| Crystal | Symmetry | Method | Calculated band gap [eV] |
|---|---|---|---|
| Hf4Te5S3 | Cm | HISS | 0.24 |